orthorhombic Mo3Na2Ni2O12 (space group Pna21, no. 33) by r2SCAN+U => E_f -1.91 eV per atom
orthorhombic H2O2Zn2 (space group Pmn21, no. 31) by r2SCAN => shear modulus 31 GPa, elastic modulus 82 GPa